Simulation summary

Al2CoCu (space group Fm-3m, #225), (110) surface plane, t_film = 8.2 Å / GGA-PBEsol / specific surface energy: 1.63 J/m^2
Ni2PtS3Te3 (space group R3, #146) / r²SCAN+rVV10 / formation energy from the elements: -0.34 eV atom⁻¹